Simulation summary

Calculations on the N–Ti complex (N_O–Ti_Hf) in baddeleyite-type hafnia (charge +2, spin 1/2, on the O site with 3 Hf at a mean 2.08 Å, about C1 symmetry, nucleus: Hf with 7 O at 2.06 to 2.26 Å, 3.1 Å from the atom with the most spin) with r²SCAN on HSE06 geometries yield a net spin on the atom (in its Voronoi cell) of 0.007 electrons. Calculations on the La–La complex (La_Zr–La_Zr) in HZO (Pc, #7) (polar orthorhombic phase, Hf and Zr in alternate (001) planes, charge -1, spin 1/2, about C1 symmetry, nucleus: La with 8 O at 2.23 to 2.97 Å, part of the defect, 5.79 Å from the atom with the most spin) with PBEsol on HSE06 geometries (remark: this charge is never the stable one) yield a net spin on the atom (in its Voronoi cell) of 0.000 electrons.